Computed values

InGd3O6 (R-3) by r2SCAN -> gain of a spin spiral over the lowest collinear order 0.0 meV per magnetic atom, angle from collinear of the spiral's nearest spins that turn 0.00 °, twist of the spin spiral 0 ° per nm
δ-YH2 (Fm-3m) by r2SCAN -> bulk modulus 85 GPa [lab value: bulk modulus 86.4 GPa]
Ti3Si2 (P4/mbm), (201) surface by r2SCAN -> surface energy 2.16 J/m²
Os3Cr (P6_3/mmc), (10-10)-oriented surface by r2SCAN -> surface energy 3.09 J/m²